First-principles data

Q: What does harmonic transition-state theory on RPBE//rev-vdW-DF2 give for the reaction W(CO)6* → W(CO)5* + CO* on Si-terminated tetragonal WSi2(112) (remark: the barrier may be far too high, as the path may not begin at the reactant's lowest pose)?
A: The log10 of the site-normalized backward rate constant in s⁻¹ at unit coverages, 300 °C is 7.1 and the log10 of the reaction probability per incident gas molecule at 300 °C is -18.5.

Task: estimate the harmonic transition-state theory on RPBE//rev-vdW-DF2 result for bond scission in SiCl4* yielding SiCl3* + Cl* on Si-terminated TiSi(210) (axes chosen so that b < c < a).
Answer: log10 of the site-normalized backward rate constant in s⁻¹ at unit coverages, 300 °C -3.0 and log10 of the reaction probability per incident gas molecule at 300 °C -10.3

Task: estimate the harmonic transition-state theory on RPBE//rev-vdW-DF2 result for the reaction SiBrCl3* → SiCl3* + Br* on Si/Ti-terminated C54-TiSi2(131) (axes a < b < c) (remark: no saddle was found on the path).
Answer: log10 of the site-normalized backward rate constant in s⁻¹ at unit coverages, 300 °C -6.7 and log10 of the reaction probability per incident gas molecule at 300 °C -4.8

Q: What does harmonic transition-state theory on r2SCAN+rVV10//rev-vdW-DF2 give for the bond-breaking step O3* → O2* + O* on chlorine-precovered rhodium (111), 4.0 Cl nm⁻² (1.01 nm² cell) (remark: the same calculation in rev-vdW-DF2 missed its lab check on clean surfaces' barriers; a stray imaginary mode, so a lower structure may lie near; no saddle was found on the path; the slab's lower magnetic state isn't used)?
A: The log10 of the site-normalized backward rate constant in s⁻¹ at unit coverages, 300 °C is -7.3 and the log10(reaction probability per collision from the gas) at 300 °C, site blocking by the layer ignored is 0.0.

Task: estimate the harmonic transition-state theory on RPBE//rev-vdW-DF2 result for the reaction Ta(CH3)2Cl* → Ta(CH3)Cl* + CH3* on Si-terminated TaSi2(10-12).
Answer: log10 of the site-normalized backward rate constant in s⁻¹ at unit coverages, 300 °C 3.1

Q: What does harmonic transition-state theory on rev-vdW-DF2 give for MoO(CH3)Cl2(a) → MoOCl2(a) + CH3(a) on the molybdenum (110) surface (remark: this method missed its lab check on barriers; the barrier may be far too high, as the path may not begin at the reactant's lowest pose; further bonds break past the saddle)?
A: The log10 of the site-normalized backward rate constant in s⁻¹ at unit coverages, 300 °C is 5.8.

Q: What does harmonic transition-state theory on RPBE//rev-vdW-DF2 give for the elementary step SiH2Cl* → SiH2* + Cl* on Si-terminated MoSi2(10-11) (hexagonal phase) (remark: the path may rise further; only an estimate, as no saddle converged)?
A: The log10 of the site-normalized backward rate constant in s⁻¹ at unit coverages, 300 °C is 8.4.

Q: What does harmonic transition-state theory on rev-vdW-DF2 give for the I-transfer step from adsorbed SiHI2 to the Cu(111) surface, SiHI2* → SiHI* + I* (remark: this method missed its lab check on barriers; no saddle, as the path falls straight to the products; a reactant or product has no intact minimum)?
A: The log10 of the site-normalized backward rate constant in s⁻¹ at unit coverages, 300 °C is 11.4.

Task: estimate the harmonic transition-state theory on RPBE//rev-vdW-DF2 result for F atom transfer from adsorbed SiCl3F to the Si-terminated NbSi2(10-12) surface, leaving SiCl3* (remark: the saddle is mainly another motion than the bond's breaking).
Answer: log10 of the site-normalized backward rate constant in s⁻¹ at unit coverages, 300 °C 4.5 and log10 of the reaction probability per incident gas molecule at 300 °C -13.8

Task: estimate the harmonic transition-state theory on RPBE//rev-vdW-DF2 result for the reaction SiH2Cl2* → SiHCl2* + H* on Si-terminated CoSi2(111) (remark: the saddle is mainly another motion than the bond's breaking).
Answer: log10 of the site-normalized backward rate constant in s⁻¹ at unit coverages, 300 °C 3.3 and log10 of the reaction probability per incident gas molecule at 300 °C -8.4

Task: estimate the harmonic transition-state theory on optB88-vdW//rev-vdW-DF2 result for the reaction CH2OH* → CH2* + OH* on Sc/Si-terminated ScSi(010) (axes c < a < b) (remark: the same calculation in rev-vdW-DF2 missed its lab check on barriers; the program warned about an electronic state).
Answer: log10 of the site-normalized backward rate constant in s⁻¹ at unit coverages, 300 °C -2.9

Q: What does harmonic transition-state theory on r2SCAN+rVV10//rev-vdW-DF2 give for the reaction HCOOH* → HCO* + OH* on Ru(0001) precovered with 1.9 (EtCp) per nm² (1.59 nm² cell) (remark: the same calculation in rev-vdW-DF2 missed its lab check on clean surfaces' barriers; an adsorbed state may be short-lived)?
A: The log10 of the site-normalized backward rate constant in s⁻¹ at unit coverages, 300 °C is 5.8.

Q: What does harmonic transition-state theory on rev-vdW-DF2 give for the reaction Mo((CH3)3CN)2(HN(CH3)2)(N(CH3)2)N* → Mo((CH3)3CN)2(N(CH3)2)N* + HN(CH3)2* on Mo/N-terminated β-Mo2N(001) (remark: this method missed its lab check on barriers; the program warned about an electronic state; only an estimate, as no saddle converged)?
A: The log10 of the site-normalized backward rate constant in s⁻¹ at unit coverages, 300 °C is -1.4.

Q: What does harmonic transition-state theory on r2SCAN+rVV10//rev-vdW-DF2 give for Ta(NH3)F5* dissociation to Ta(NH2)F5* + H* over ε-TaN(10-11) with N termination (remark: the same calculation in rev-vdW-DF2 missed its lab check on barriers; a bond is so stretched that an adsorbate may be little more than its pieces; the barrier may be far too high, as the path may not begin at the reactant's lowest pose)?
A: The log10 of the site-normalized backward rate constant in s⁻¹ at unit coverages, 300 °C is -6.5.

Task: estimate the harmonic transition-state theory on optB88-vdW//rev-vdW-DF2 result for the reaction Al(CH3CH(CH2)CH3)* + H* → Al* + CH3CH(CH3)CH3* on Al-terminated Al3Ta(110) (remark: the same calculation in rev-vdW-DF2 missed its lab check on barriers).
Answer: log10 of the site-normalized backward rate constant in s⁻¹ at unit coverages, 300 °C -4.5

Q: What does harmonic transition-state theory on RPBE//rev-vdW-DF2 give for surface-mediated loss of the CH3C(O)CHC(CH2)O ligand, Co(CH3C(O)CHC(CH2)O)* → Co* + CH3C(O)CHC(CH2)O*, on Al/Co-terminated CoAl(110) (remark: may include the slab's own magnetism; the program warned about an electronic state; the saddle has no imaginary mode on a rigid slab)?
A: The log10 of the site-normalized backward rate constant in s⁻¹ at unit coverages, 300 °C is 8.9.

Q: What does harmonic transition-state theory on RPBE//rev-vdW-DF2 give for the reaction C2H6* → C2H5* + H* on Al/Ni-terminated NiAl(110)?
A: The log10 of the site-normalized backward rate constant in s⁻¹ at unit coverages, 300 °C is 7.1 and the log10 of the reaction probability per incident gas molecule at 300 °C is -16.8.

Q: What does harmonic transition-state theory on rev-vdW-DF2 give for WCl5* + AlH3Cl* → WHCl5* + AlH2Cl* on W(110) (remark: this method missed its lab check on barriers; a pose with a barely broken bond is lower; the barrier may be far too high, as the path may not begin at the reactant's lowest pose; only an estimate, as no saddle converged)?
A: The log10 of the site-normalized backward rate constant in s⁻¹ at unit coverages, 300 °C is 6.6.

Q: What does harmonic transition-state theory on RPBE//rev-vdW-DF2 give for the reaction PF* → F* + P* on Ni-terminated δ-Ni2Si(100) (axes b < a < c) (remark: the surface itself rearranges)?
A: The log10 of the site-normalized backward rate constant in s⁻¹ at unit coverages, 300 °C is 0.3.

Task: estimate the harmonic transition-state theory on rev-vdW-DF2 result for Cl atom transfer from adsorbed RuCl3 to the Al-terminated RuAl(100) surface, leaving RuCl2* (remark: this method missed its lab check on barriers).
Answer: log10 of the site-normalized backward rate constant in s⁻¹ at unit coverages, 300 °C 6.8

Q: What does harmonic transition-state theory on optB88-vdW//rev-vdW-DF2 give for the dissociation step Al(CH3CH(CH2)CH3)2I(ad) → Al(CH3CH(CH2)CH3)2(ad) + I(ad) on the Al/Sc-terminated Al3Sc(111) slab (remark: the same calculation in rev-vdW-DF2 missed its lab check on barriers)?
A: The log10 of the site-normalized backward rate constant in s⁻¹ at unit coverages, 300 °C is 9.9 and the log10 of the reaction probability per incident gas molecule at 300 °C is 0.0.

Q: What does harmonic transition-state theory on RPBE//rev-vdW-DF2 give for the decomposition of chemisorbed or physisorbed AlFI3 to surface-bound AlFI2 and I on Al/Ir-terminated IrAl(110) (remark: the saddle has no imaginary mode on a rigid slab; the barrier may be too low, as DFT didn't follow the whole path)?
A: The log10 of the site-normalized backward rate constant in s⁻¹ at unit coverages, 300 °C is 6.7.

Task: estimate the harmonic transition-state theory on r2SCAN+rVV10//rev-vdW-DF2 result for the reaction Al(N(CH3)2)* + H* → Al* + HN(CH3)2* on Al-terminated Al3Ti(110) (remark: the same calculation in rev-vdW-DF2 missed its lab check on barriers; the saddle is only one stage's, and another may be higher; DFT didn't follow the whole path).
Answer: log10 of the site-normalized backward rate constant in s⁻¹ at unit coverages, 300 °C 3.3

Q: What does harmonic transition-state theory on r2SCAN+rVV10//rev-vdW-DF2 give for the H2O* + Cl* -> HCl* + OH* step on the Al-terminated θ-CuAl2(001) slab (remark: the same calculation in rev-vdW-DF2 missed its lab check on barriers)?
A: The log10 of the site-normalized backward rate constant in s⁻¹ at unit coverages, 300 °C is 11.1.